{"compound": "Al₆AsSb₅", "space_group": "#6", "method": "PBEsol", "hole conductivity effective mass (directional harmonic mean) [m0]": 0.178}
{"compound": "orthorhombic MgGeN2", "space_group": "Pna21", "method": "PBEsol", "hole conductivity effective mass (directional harmonic mean) [m0]": 0.566}
{"compound": "HgMg3S4", "space_group": "P3m1", "method": "PBE", "hole conductivity effective mass (directional harmonic mean) [m0]": 0.480, "Hill-averaged shear modulus GH [GPa]": 18.07, "VRH-averaged elastic modulus E [GPa]": 48.77, "C11 [GPa]": 80.53, "C12 [GPa]": 45.44}
{"compound": "ZnSiO₃ (zinc metasilicate)", "space_group": "#8", "system": "+2% axial strain along [001] at fixed cross-section", "method": "PBE+D3", "remark": "doubtful", "hole conductivity effective mass (directional harmonic mean) [m0]": 1.421}
{"compound": "InScAl₄N₆", "space_group": "#156", "method": "PBEsol", "hole conductivity effective mass (directional harmonic mean) [m0]": 0.805}
{"compound": "YNbO₄ (yttrium orthoniobate)", "space_group": "#65", "system": "at p = 12 GPa", "method": "LAK", "hole conductivity effective mass (directional harmonic mean) [m0]": 2.130}
{"compound": "LaYH₆O₆", "space_group": "#174", "method": "PBEsol", "hole conductivity effective mass (directional harmonic mean) [m0]": 0.991}
{"compound": "GeZnO₂", "space_group": "#99", "method": "LDA", "remark": "doubtful", "hole conductivity effective mass (directional harmonic mean) [m0]": 0.926}